Computed values

Compound & Symmetry & Theory & Result \\
\hline
UPO & P4/nmm, #129 & AM05+U+SOC & highest spin magnetic moment among all atomic sites 1.672 Bohr magnetons; largest orbital moment magnitude on any atom 3.166 Bohr magnetons \\
TlFeMo2O8 (thallium iron molybdenum oxide) & P-3m1, #164 & r²SCAN & highest spin magnetic moment among all atomic sites 4.180 Bohr magnetons \\